DFT results

| crystal | case | theory | smallest bonded O–Hf distance [Å] | longest O–Hf bond length [Å] |
|---|---|---|---|---|
| (-111)-oriented monoclinic HfO2 after surface hydroxylation (2.3 × 10¹⁴ terminal and 2.3 × 10¹⁴ bridging OH groups/cm²) | surface O atom (bonded to 4 Hf; 2.8 Å below the surface's top heavy atom; one of 6 alike) | r²SCAN+rVV10 | 2.13 | 2.20 |